Calculations on La2Ni4AgP3 (P-4m2) with r2SCAN meta-GGA yield a volume of 16 Å³ per atom.